crystal	system	theory	remark	result
amorphous InGaZnO4 of low density (5.53 g/cm³)	Zn atom (bonded to 4 O; to 3 O without the defect; 2.94 Å from the defect) at interstitial H (charge -1; as H on metal; nearest metals In at 1.8 Å, In at 2.1 Å, Zn at 2.9 Å, In at 3.4 Å and In at 3.5 Å)	LAK on r²SCAN geometries	such values missed their lab check; a learned potential made the glass; usually not the lowest form at this charge; the sign means little, as η is near 1	zinc-67 quadrupolar coupling C_Q 45.1 MHz
amorphous mixed oxide of indium, gallium and zinc in the atomic proportions 1:1:2	Zn atom (bonded to 4 O at 1.89 to 2.00 Å), defect-free, quenched sample 3	LAK on r²SCAN geometries	such values missed their lab check; a learned potential made the glass; the sign means little, as η is near 1	zinc-67 quadrupolar coupling C_Q 15.1 MHz
amorphous In-Ga-Zn oxide (In:Ga:Zn = 1:1:4)	Zn atom (bonded to 5 O; 3.15 Å from the defect) at an O vacancy holding one H (charge -1; as H on metal; the missing O was bonded to 1 In, 1 Ga and 1 Zn; nearest metals Ga at 2.0 Å, In at 2.1 Å, Zn at 2.4 Å, In at 3.2 Å and Zn at 3.5 Å)	LAK on r²SCAN geometries	such values missed their lab check; a learned potential made the glass; it may ionize in a larger cell; metals trap two of the electrons, and in HSE06 such forms are almost never as stable as charge +1	zinc-67 quadrupolar coupling C_Q -9.0 MHz
amorphous mixed oxide of indium, gallium and zinc in the atomic proportions 1:3:2	Zn atom (bonded to 5 O; 2.40 Å from the defect) at interstitial H (charge +1; as a hydroxyl; nearest metals Zn at 2.4 Å, In at 2.5 Å, In at 2.8 Å, Ga at 2.9 Å and Zn at 2.9 Å)	HSE06 on r²SCAN geometries	such values missed their lab check; a learned potential made the glass	zinc-67 quadrupolar coupling C_Q -23.9 MHz
Ga-Zn-O in the amorphous phase (Ga:Zn at. ratio 1:2)	Zn atom (bonded to 4 O; 3.92 Å from the defect) at an O vacancy holding one H (charge +1; as H on metal; the missing O was bonded to 2 Ga and 1 Zn; nearest metals Ga at 1.8 Å, Zn at 1.9 Å, Zn at 2.5 Å, Ga at 3.2 Å and Zn at 3.6 Å)	DFT-r2SCAN	such values missed their lab check; a learned potential made the glass; includes a lasting rearrangement of the glass	zinc-67 quadrupolar coupling C_Q 27.1 MHz; quadrupolar asymmetry parameter η<sub>Q</sub> 0.80
amorphous mixed oxide of indium, gallium and zinc in the atomic proportions 2:1:2	Zn atom (bonded to 3 O and 1 H; to 4 O without the defect; 1.72 Å from the defect) at an O vacancy holding two H (charge 0; as two H on metals; the missing O was bonded to 1 In, 1 Ga and 2 Zn; nearest metals Zn at 2.0 Å, Zn at 2.0 Å, Ga at 2.5 Å, In at 2.8 Å and Zn at 3.1 Å)	DFT-r2SCAN	such values missed their lab check; a learned potential made the glass; includes a lasting rearrangement of the glass	zinc-67 quadrupolar coupling C_Q -14.7 MHz; quadrupolar asymmetry parameter η<sub>Q</sub> 0.29
In-Zn-O in the amorphous phase (In:Zn at. ratio 1:1)	Zn atom (bonded to 4 O; 2.09 Å from the defect) at an O vacancy holding one H (charge +1; as H on metal; the missing O was bonded to 2 In and 1 Zn; nearest metals In at 2.0 Å, Zn at 2.1 Å, In at 2.2 Å, In at 3.1 Å and Zn at 3.7 Å)	HSE06 on r²SCAN geometries	such values missed their lab check; a learned potential made the glass	zinc-67 quadrupolar coupling C_Q -24.5 MHz
amorphous mixed oxide of indium, gallium and zinc in the atomic proportions 1:2:1	Zn atom (bonded to 5 O at 1.99 to 2.23 Å), defect-free, quenched sample 3	LAK on r²SCAN geometries	such values missed their lab check; a learned potential made the glass	zinc-67 quadrupolar coupling C_Q 20.2 MHz
In-Zn-O in the amorphous phase (In:Zn at. ratio 1:3)	Zn atom (bonded to 4 O at 1.89 to 2.08 Å), defect-free, quenched sample 3	r²SCAN with semicore states	such values missed their lab check; a learned potential made the glass	zinc-67 quadrupolar coupling C_Q 22.3 MHz
Ga-Zn-O in the amorphous phase (Ga:Zn at. ratio 2:1)	Zn atom (bonded to 5 O; 3.66 Å from the defect) at interstitial H (charge -1; as a hydroxyl; nearest metals Zn at 2.6 Å, Zn at 2.6 Å, Zn at 2.6 Å, Zn at 2.7 Å and Zn at 2.7 Å)	LAK on r²SCAN geometries	such values missed their lab check; a learned potential made the glass; metals trap two of the electrons, and in HSE06 such forms are almost never as stable as charge +1; includes a lasting rearrangement of the glass	zinc-67 quadrupolar coupling C_Q 25.8 MHz
amorphous Ga-Zn oxide (Ga:Zn = 1:5)	Zn atom (with a share of the trapped electrons; neighbours O at 1.92 and 2.00 Å; nearest metal Ga at 2.34 Å; 4.21 Å from the defect) at an O vacancy holding one H (charge -1; as H on metal; the missing O was bonded to 2 Ga and 1 Zn; nearest metals Ga at 1.7 Å, Zn at 1.8 Å, Ga at 2.5 Å, Zn at 3.1 Å and Zn at 3.3 Å)	DFT-r2SCAN	such values missed their lab check; a learned potential made the glass; metals trap two of the electrons, and in HSE06 such forms are almost never as stable as charge +1	zinc-67 quadrupolar coupling C_Q 46.7 MHz; quadrupolar asymmetry parameter η<sub>Q</sub> 0.32
amorphous In-Ga-Zn oxide (In:Ga:Zn = 10:1:1)	Zn atom (bonded to 3 O; to 4 O without the defect; 3.50 Å from the defect) at interstitial H (charge -1; as H on metal; nearest metals In at 1.8 Å, In at 2.0 Å, Ga at 3.2 Å, In at 3.3 Å and Zn at 3.5 Å)	DFT-r2SCAN	such values missed their lab check; a learned potential made the glass; usually not the lowest form at this charge	zinc-67 quadrupolar coupling C_Q 43.3 MHz; quadrupolar asymmetry parameter η<sub>Q</sub> 0.29
amorphous mixed oxide of indium, gallium and zinc in the atomic proportions 5:1:6	Zn atom (bonded to 4 O; 3.46 Å from the defect) at an O vacancy (charge +2; the missing O was bonded to 2 In and 1 Zn; nearest metals Zn at 2.1 Å, In at 2.4 Å, In at 2.4 Å, Zn at 3.0 Å and In at 3.3 Å)	LAK on r²SCAN geometries	such values missed their lab check; a learned potential made the glass; includes a lasting rearrangement of the glass	zinc-67 quadrupolar coupling C_Q 18.4 MHz
amorphous mixed oxide of indium, gallium and zinc in the atomic proportions 3:1:2	Zn atom (bonded to 4 O; 3.71 Å from the defect) at interstitial H (charge -1; as H on metal; nearest metals Zn at 1.7 Å, In at 2.0 Å, Ga at 2.9 Å, Zn at 2.9 Å and Zn at 3.2 Å)	DFT-r2SCAN	such values missed their lab check; a learned potential made the glass; usually not the lowest form at this charge	zinc-67 quadrupolar coupling C_Q 15.7 MHz; quadrupolar asymmetry parameter η<sub>Q</sub> 0.39
In-Zn-O in the amorphous phase (In:Zn at. ratio 1:2)	Zn atom (bonded to 4 O; 2.44 Å from the defect) at interstitial H (charge +1; as a hydroxyl; nearest metals Zn at 2.4 Å, Zn at 2.6 Å, Zn at 2.6 Å, In at 2.7 Å and In at 2.8 Å)	LAK on r²SCAN geometries	such values missed their lab check; a learned potential made the glass	zinc-67 quadrupolar coupling C_Q 35.0 MHz
amorphous mixed oxide of indium, gallium and zinc in the atomic proportions 4:2:3	Zn atom (bonded to 5 O; to 4 O without the defect; 2.36 Å from the defect) at interstitial H (charge -1; as a hydroxyl; nearest metals Zn at 2.4 Å, Zn at 2.4 Å, Ga at 2.5 Å, Zn at 2.6 Å and Ga at 2.8 Å)	HSE06 on r²SCAN geometries	such values missed their lab check; a learned potential made the glass; it may ionize in a larger cell; metals trap two of the electrons, and in HSE06 such forms are almost never as stable as charge +1; the sign means little, as η is near 1	zinc-67 quadrupolar coupling C_Q 32.7 MHz